[r2SCAN + one-dimensional multiphonon theory with HSE06 coupling] diamond cubic Si (Fd-3m), Ge on Si's site next to S on Si's site, net spin 0 μB at charge +2 and 1 μB at charge +1 (remark: other routes probably dominate; such values missed their lab check badly, and real capture can be far faster): direct multiphonon capture cross-section at 300 K (hole capture at charge +1) = 9.1e-17 cm²